Computed values

We ran r2SCAN+rVV10 on PbPo (space group Fm-3m) and found that its magnetic moment per atom is 0.00 Bohr magnetons per atom.

We ran r2SCAN+D4 on hexagonal zirconium dichloride (space group No. 194) and found that its magnetic moment per atom is 0.00 Bohr magnetons per atom.

When FeAl2Si2 (space group C2/m) is calculated with r²SCAN, the magnetic moment per atom is 0.00 Bohr magnetons per atom.

We ran r²SCAN on monoclinic Gd2O15W4 (space group No. 14) (remark: the magnetic order is undecided) and found that its magnetic moment per atom is 0.00 Bohr magnetons per atom.

When monoclinic tungsten dioxide (space group No. 4) is calculated with HSE, the magnetic moment per atom is 0.00 Bohr magnetons per atom.

When tetragonal FISn (space group No. 129) is calculated with MS2, the magnetic moment per atom is 0.00 Bohr magnetons per atom.

We ran r²SCAN on YMgPt2 (space group P4/mmm) and found that its magnetic moment per atom is 0.00 Bohr magnetons per atom.

When tetragonal MoO4Zn3 (space group No. 115) is calculated with r2SCAN+U, the magnetic moment per atom is 0.00 Bohr magnetons per atom.

We ran r2SCAN+rVV10 on NaMg2AlS4 (space group Pmn21) and found that its magnetic moment per atom is 0.00 Bohr magnetons per atom.

When hexagonal Co3Ge2Sb (space group No. 191) is calculated with r²SCAN, the magnetic moment per atom is 0.00 Bohr magnetons per atom.

We ran r²SCAN on rhombohedral Cu3Ir13Y8 (space group No. 166) and found that its magnetic moment per atom is 0.00 Bohr magnetons per atom.

We ran r²SCAN on orthorhombic LaSb3Se2Te7 (space group No. 20) and found that its magnetic moment per atom is 0.00 Bohr magnetons per atom.